Simulation summary

Compound; Theory; In-F bond length to the leaving ligand in the reactant [Å]; Total Wiberg-Mayer bond index to the leaving ligand; k_rel (relaxed force constant) of the bond undergoing dissociation [N/m]; q_Bader(LG), reactant (LG = leaving group) [e]; Vertical electronic dissociation energy (unrelaxed fragments) [kJ mol⁻¹]
gas-phase reaction InF3 → InF2 + F; PBE0-D3(BJ); 1.919; 0.68; 374; -0.69; 416
gas-phase reaction InF2(OH) → InF(OH) + F; PBE0-D3(BJ); 1.935; 0.64; 347; -0.71; 429